First-principles data

Calculations on titanium disulfide (TiS₂) [P3̄m1, trigonal] with DFT-PBE yield an electronic density of states near the Fermi level (within about 0.2 eV) of 0.178 states/eV per atom and an average Fermi velocity of 3.352 10⁵ m/s.
With DFT-PBEsol, we obtain for the (110) surface of dinickel silicide (Ni₂Si) [Fm3̄m, cubic] (13.2 Å film) an electronic density of states near the Fermi level (within about 0.2 eV) of 0.584 states/eV per atom.
Calculations on the B1 lanthanum phosphide(001) surface (15.1 Å film) with DFT-PBEsol (remark: doubtful) yield an electronic density of states near the Fermi level (within about 0.2 eV) of 0.062 states/eV per atom.
With revPBE, we obtain for the ZrHfN₂(110) surface [P4/mmm, tetragonal] (11.3 Å film) an electronic density of states near the Fermi level (within about 0.2 eV) of 0.318 states/eV per atom.